Calculated properties

Crystal, Symmetry, System, Functional, Remark, Result
SiO₂(101) surface in the α-cristobalite phase with a silanol number of 4.9 OH/nm² (single silanols), -, "etch step (*O)3ZrF + HF(g) → (*O)2ZrF2···*OH (HF adding across the Zr-O back bond; Zr in place of the reacting Si atom), A_cell = 1.63 nm²", transition-state theory on HSE06-D3(BJ)//r2SCAN+rVV10 with a CCSD(T) cluster correction, r2SCAN+rVV10 missed its lab check on barriers; a lower path may exist, "log10 of the rate of crossing the barrier in s⁻¹ (from the gas at 1 Torr, per free site, 600 °C) 4.4"
low-density non-crystalline InGaZnO₄ (mass density 4.75 g/cm³), -, "O atom (neighbours Zn at 1.94 Å (which has 4 O), In at 2.05 Å (4 O), In at 2.14 Å (5 O); 2.69 Å from the defect) at an O vacancy holding one H (charge +1; as H on metal; the missing O was bonded to 3 In; nearest metals In at 2.0 Å, In at 2.2 Å, In at 2.3 Å, Ga at 3.2 Å and Zn at 3.6 Å)", HSE06 on r2SCAN geometries, such values missed their lab check; a learned potential made the glass, quadrupole coupling C_Q of ¹⁷O 5.98 MHz; field-gradient asymmetry η 0.41
gas-phase dissociative ionization e⁻ + MoOCl(NMe2) → MoOCl + NMe2⁺ + 2 e⁻, -, -, r2SCAN-D4//ωB97X-D3(BJ), "not checked against measurements; a ground state's spin is unsure; the ion is taken intact, though it has a lower isomer", thermochemical threshold energy at 0 K 11.86 eV
the reactant complex of the gas-phase reaction MoOF4 + Si(OSiH3)3 → MoOF3 + SiF(OSiH3)3, -, "doublet; second reactant: a molecular model of an E′ centre, which is a threefold Si with an unpaired electron; surface modeled: silica", ωB97X-D3(BJ), -, entropy at 298 K and 1 bar relative to the separated reactants -188.2 J/(mol K); Mo-O distance (additional bond between the two reactants) 2.43 Å; Mo-O Mayer bond order (additional bond between the two reactants) 0.21; total Hirshfeld charge on the first reactant's atoms -0.03 e; net spin population on the first reactant's atoms 0.02
non-crystalline In-Zn oxide of metal composition In:Zn = 1:1, -, "Zn atom (bonded to 4 O at 1.97 to 2.05 Å), pristine structure from quench run 1", HSE06 on r2SCAN geometries, such values missed their lab check; a learned potential made the glass, quadrupole coupling C_Q of ⁶⁷Zn 29.9 MHz
"the aqueous conversion of [VO(H2O2)(O2)(H2O)3]⁺ (distorted pentagonal bipyramidal, singlet, ligand bound by 2 O and 1 OH, protonated at O and coordinated O) to [V(O2)2(H2O)3]⁺ (pentagonal bipyramidal, singlet, ligand bound by 4 O)", -, "balanced by liquid water; ligand, in any protonation state: peroxide", r2SCAN-D4/SMD//B3LYP-D4 with no outer waters, not checked against measurements, standard Gibbs energy change at 25 °C -14.8 kJ/mol
fluorinated (1̄11) facet of m-HfO₂ carrying 18.3 F per nm², -, "recoil ejection of F from the surface, F recoil perpendicular to and away from the surface, site 0.78 Å below the outermost atom, 2 F–Hf surface bonds, cell area 1.31 nm², 0 K", r2SCAN molecular dynamics, not checked against measurements, threshold recoil energy 8.26 eV; ratio of the threshold recoil energy to the frozen-atom removal energy 1.14
"amorphous mixed oxide of indium, gallium and zinc in the atomic proportions 10:1:1", -, "In atom (bonded to 5 O; 2.86 Å from the defect) at interstitial H (charge -1; as a hydroxyl; nearest metals Zn at 2.3 Å, Ga at 2.4 Å, In at 2.6 Å, In at 2.6 Å and In at 2.9 Å)", r²SCAN, "not checked against measurements; a learned potential made the glass; it may ionize in a larger cell; metals trap two of the electrons, and in HSE06 such forms are almost never as stable as charge +1; includes a lasting rearrangement of the glass; without the cell's charged background, about 0.2 eV higher per unit of positive charge; with the core hole its sign may differ", initial-state In 1s binding-energy shift (relative to its element's mean in the defect-free film) -0.25 eV; initial-state In 1s binding-energy shift (relative to the same atom without the defect) 0.26 eV
α-Al2O3, R-3c, "Fe on Al's site, charge -1, spin 2, about C1 symmetry, nucleus: O with 3 Al at 1.81 to 1.93 Å and 1 Fe at 2.14 Å, 2.14 Å from the atom with the most spin, mean of 3 alike", HSE06, -, net p spin on the atom (in its PAW sphere) 0.031 electrons
isolated B⁰–Ba⁰ atom pair, -, "zero of energy at infinitely separated atoms, lowest electronic state obtained", scalar-relativistic LDA, not checked against measurements, interaction energy (0.15 Å apart) 9138.8 eV; interaction energy (0.2 Å apart) 5295.7 eV; interaction energy (0.25 Å apart) 3284.3 eV; interaction energy (0.3 Å apart) 2163.1 eV; interaction energy (0.35 Å apart) 1505.4 eV; interaction energy (0.4 Å apart) 1091.5 eV
"sphalerite-structure AlN:(Zn,Ti) with 8.33 at.% Zn and 8.33 at.% Ti relative to all cations", -, "fully relaxed, single Al₄₀Zn₄Ti₄N₄₈ SQS", r2SCAN+rVV10, -, mean Bader charge of Al 2.49 e; mean Bader charge of Ti 2.03 e; mean Bader charge of Zn 1.07 e; mean Bader charge of N -2.33 e
non-crystalline Si₃N₄ with 4.3 surface NH₂ and 4.3 surface NH per square nanometer, -, "reaction N-H* + HfCpCl3 → N-HfCl3* + CpH (HfCpCl3 = trichloro(cyclopentadienyl)hafnium), in-plane cell area 1.16 nm²", r2SCAN+rVV10, its edge-sharing tetrahedra may be unusually reactive; one patch of a glass that a learned potential made; the slab has a lower form, length of the new Hf-N bond in the product 2.06 Å